compound, symmetry, system, functional, volume [A^3/atom]
HfNi2Si2, "I4/mmm, tetragonal", under biaxial strain of +0.8% in the (001) plane, PET-OMat-S (machine-learned potential), 13.6
Cs2AgSbI6 (caesium silver antimony iodide), "P4/mmm, tetragonal", under biaxial strain of +1.2% in the (100) plane, PBEsol, 42.8